{"compound": "Ga3AlAs4 (gallium aluminum arsenide)", "space_group": "P3m1", "system": "under an applied pressure of 2 GPa", "method": "DFT (PBE)", "average electron effective mass [mₑ]": 0.05}
{"compound": "K3Cl2I", "space_group": "P-6m2", "system": "at 6 GPa", "method": "DFT-LDA", "average electron effective mass [mₑ]": 0.42}
{"compound": "Ge3N8Si3", "space_group": "Imm2", "system": "+1% equibiaxial strain in (001)", "method": "DFT (PBE)", "average electron effective mass [mₑ]": 0.38}
{"compound": "C5Si4Sn", "space_group": "R3m", "system": "uniaxially strained by +3% along [11-20]", "method": "DFT (PBEsol)", "average electron effective mass [mₑ]": 0.38}
{"compound": "AgAsHgS3", "space_group": "Cc", "method": "mBJ", "average electron effective mass [mₑ]": 0.63}
{"compound": "Y2Sc2InN5", "space_group": "Cm", "method": "DFT (PBEsol)", "remark": "doubtful", "average electron effective mass [mₑ]": 0.51}
{"compound": "potassium iodide", "space_group": "Fm-3m", "method": "DFT (r2SCAN)", "average electron effective mass [mₑ]": 0.34, "expt.": "electron mass 0.398 m_e (NaCl structure, band mass, not polaron mass)"}
{"compound": "vacancy-ordered double perovskite Rb2SnBr6", "space_group": "Fm-3m", "system": "-1.5% biaxial strain in the (001) plane", "method": "GLLB-SC", "average electron effective mass [mₑ]": 0.39}
{"compound": "hafnium zirconate", "space_group": "Pc", "system": "uniaxially strained by +1.6% along [010]", "method": "DFT (PBEsol)", "remark": "doubtful", "average electron effective mass [mₑ]": 1.87}
{"compound": "Li2AgAl3O6 (lithium silver aluminum oxide)", "space_group": "C2/m", "system": "-0.8% equibiaxial strain in (001)", "method": "DFT (PBE)", "average electron effective mass [mₑ]": 0.46}
{"compound": "Sr2HfTiO6 (strontium hafnium titanium oxide)", "space_group": "I4/m", "system": "+1.2% equibiaxial strain in (001)", "method": "DFT (PBEsol)", "remark": "doubtful", "average electron effective mass [mₑ]": 0.73}
{"compound": "MgPbSSe", "space_group": "Pmm2", "method": "revPBE", "average electron effective mass [mₑ]": 0.62}